[r2SCAN meta-GGA] V2CrCo [P4/mmm]: free-carrier plasma energy without interband screening = 4.68 eV, minimum unscreened plasma energy over polarizations = 4.49 eV, lowest plasmon excitation energy = 12.71 eV, solar absorptance at zero transmittance = 40 %, luminous transmittance T_lum for a 10 nm thin film = 12 %, width of the energy range where the principal components of Re ε differ in sign = 0.00 eV
[r²SCAN+rVV10 shifted to the HSE06 gap] SrHBr3 [No. 33]: n(0) = 1.82, optical dielectric constant = 3.32, real refractive index (589 nm) = 1.86, optical birefringence (λ → ∞) = 0.074, 589 nm birefringence = 0.081, Abbe's number = 34